DFT results

orthorhombic Mg14NiO16V (Pmmm) by r²SCAN+U → maximum spin moment within an atomic sphere 2.20 Bohr magnetons
monoclinic Ca2CoO6Po (P2_1/c) by r²SCAN+U → maximum spin moment within an atomic sphere 2.59 Bohr magnetons, energy of the lowest competing magnetic order relative to the lowest altermagnetic order -3.9 meV per magnetic atom
orthorhombic SbScTi2 (Cmcm) by r2SCAN → maximum spin moment within an atomic sphere 0.62 Bohr magnetons
Sr2BiPtO6 (C2/m) by r2SCAN → maximum spin moment within an atomic sphere 0.40 Bohr magnetons
Mn2Co5Ga3 (R-3m) by r2SCAN → maximum spin moment within an atomic sphere 3.17 Bohr magnetons
cubic MnPtRuZn (F-43m) by r2SCAN → maximum spin moment within an atomic sphere 3.64 Bohr magnetons
orthorhombic IrSn2Ti8 (Immm) by r2SCAN → maximum spin moment within an atomic sphere 0.84 Bohr magnetons
trigonal IrMn2Te6 (P-31m) by r²SCAN+rVV10 → maximum spin moment within an atomic sphere 3.64 Bohr magnetons